First-principles data

At the LAK on r2SCAN geometries level, an In atom (bonded to 6 O at 2.08 to 2.56 Å) in low-density a-InGaZnO<sub>4</sub> model with ρ = 5.53 g·cm⁻³ (defect-free, quenched sample 5) (remark: such values missed their lab check, which had only other elements; a learned potential made the glass) shows a quadrupole coupling constant C_Q of ¹¹⁵In of -287 MHz.